DFT results

With transition-state theory on r2SCAN+rVV10 (no better than guessing on published processes), we obtain for the initial uptake of (cyclopentadienyl)tris(dimethylamido)hafnium after the inhibitor 3-hexyne (100 Pa; a layer with a one-molecule gap in each cell wherever it stays) on bare W(110) versus amorphous SiO2 with 4.1 OH per nm² (precursor at 10 Pa) (remark: this method missed its lab check on sticking probabilities; first steps on ideal surfaces, not a film's selectivity; one patch of a glass that a learned potential made; the slab has a lower form; this approach missed its lab check on selectivity; uptake on W(110) is rough) a log10 of the uptake rate on W(110) over that on SiO2 (150 °C) of -6.7, a log10 of the uptake rate on W(110) over that on SiO2 (250 °C) of -7.5 and a log10 of the uptake rate on W(110) over that on SiO2 (350 °C) of -8.0.